* SrCoRuGe2 in I-4m2: PBEsol E_f -0.48 eV per atom
* VPtSSe3 in Cm, two-dimensional crystal, thickness 1 layer: HSE06+D3(BJ) calculated E_gap 0.97 eV
* InAl2AsSb2 in Imm2, (010) face, 12.9 Å thick film: HISS CBM depth below vacuum 4.06 eV
* Hf2Pt3Se5Te5 in P1, neutral Te vacancy (site 2 of 5), 30-atom cell: HSE06+D3(BJ) N(E) within ~0.4 eV of E_F 0.072 states/eV per atom
* silicon diselenide in P2_1/c, Bi incorporated on the Si sublattice (site 1 of 2), substituted fraction x = 1/8: rev-vdW-DF2 energy of substitution 1.32 eV
* BaGaP2O8 in C2/m, Se incorporated on the P sublattice, substituted fraction x = 1/8: r2SCAN lattice parameter a 8.135 Å, lattice constant b 5.201 Å, cell parameter along the c axis 7.778 Å, mean dopant–neighbour distance over the 4 closest atoms 1.641 Å, ΔV/V (per-atom volumes) 0.872 %
* Rb4IrO4 in I4/m, neutral interstitial O, 36-site supercell: HSE06 (remark: not the ground state) calculated widest band gap in the vicinity of the Fermi level 1.744 eV, calculated occupied-unoccupied gap 1.744 eV, total magnetization of the cell 12 Bohr magnetons, max. atomic spin moment m_s 1.456 Bohr magnetons
* cesium magnesium iodide in P6_3/mmc, (10-10) face, 14.1 Å thick film: LDA ionization potential 5.49 eV
* La2Sb in P4/nmm: mBEEF N(E) within ~0.2 eV of E_F 1.028 states/eV per atom
* Sr3NbAl2O9 in P-3m1, neutral Sr antisite on the Al site, 45-site supercell: r2SCAN N(E) within ~0.4 eV of E_F 0.359 states/eV per atom
* CaRhSb2 in P4/nmm, (100) surface, 10.8 Å film: r2SCAN surface energy per unit area 0.74 J/m²
* Au9Sn in C2/m, (010) face, 8.3 Å thick film: PBEsol work function φ 5.00 eV